When ZrCo2BSi [I4mm] is calculated with HSE06, the B_0 is 225 GPa.
We ran rMS-RPBEl on NbW [Cmmm] and found that its average volume per atom is 17 A^3/atom.
We ran r2SCAN on SrCu [R-3m] (uniaxial strain ∥ [0001]: -3%, transverse dimensions constant) and found that its mean density of states in a window of roughly ±0.2 eV centred on E_F is 0.537 states/eV per atom, its Fermi velocity averaged over the Fermi surface is 5.076 10⁵ m/s, its strain energy E_s is 3.427 meV per atom and its stress along the uniaxial loading direction (positive for tension) is -1.198 GPa.
We ran r2SCAN on PtPd2 [Cmcm] (-1.5% strain applied along the [001] axis) (remark: without LO-TO splitting) and found that its top zone-centre optical mode is 216 cm⁻¹.